DFT results

Task: estimate the HSE result for Sn2Ge3C in P3m1.
Answer: calculated Eg 0.00 eV

Q: What does DFT-LDA give for As substituting for Se in 2H-NbSe2 in P63/mmc (1 in 16) (remark: doubtful: the cells may differ in a second way, such as a distortion that only some of them made, so their differences needn't come from the stated change)?
A: The DOS within ~0.4 eV of EF is 0.728 states/eV per atom.

Q: What does r²SCAN give for a Mg dopant on an In site in spinel cadmium indate (6.25% Mg-doped)?
A: The net magnetic moment of the simulation cell (spin only) is 1 μ_B and the largest atomic spin magnetic moment is 0.076 μ_B.

Q: What does PET-MAD-S 1.6 (machine-learned potential) give for La4PoTe3 in Pm-3m?
A: The heat of formation is -1.74 eV atom⁻¹.